Calculated properties

DFT-LDA predicts that a neutral vacancy on the copper sublattice (VCu) (next to 2 Cu, 3 In and 4 Sn) in Cu4In3Sn (Pmm2, #25) (supercell size: 32 atoms) has a DOS within ~0.4 eV of E_F of 0.330 states/eV per atom.
r2SCAN+SOC predicts that a palladium dopant on a ruthenium site (PdRu) in YRuIrSi2 (I-4m2, #119) (doped with 20% palladium) has a DOS within ~0.4 eV of E_F of 0.337 states/eV per atom.
r2SCAN meta-GGA gives a neutral vacancy on the thallium sublattice (VTl) (site 2 of 2) in FrTl2In (P21/m, #11) (32-site supercell, all Δμ = 0 relative to the elemental phases) (remark: doubtful: it includes the strain energy of another functional's geometry) a formation enthalpy of 0.33 eV.
WC gives a calcium dopant on a strontium site (CaSr) in BaSrAl4 (F-43m, #216) (on 1 of 4 sublattice sites) (remark: doubtful: it includes the strain energy of another functional's geometry) a substitution energy E_sub of -0.03 eV.
PET-MAD-S 1.6+D3(BJ) (machine-learned potential) gives a sheet of Sn3S4Se2 (C2/m) (1 layer) an E_form of -0.47 eV/atom.
HSE06 hybrid DFT gives a (110) slab of ScAuZnAl (ca. 9 Å thick) a DOS within ~0.2 eV of E_F of 0.332 states/eV per atom.
PET-OMat-S+D3(BJ) (machine-learned potential) gives W3SeS4Te (Cm, #8) a volume per atom of 19.3 Å³/atom.
SevenNet-l3i5 (machine-learned potential) predicts that Nb3Ni5Sb5 (C2, #5) (remark: without LO-TO splitting) has an ω_max(Γ) of 244 1/cm.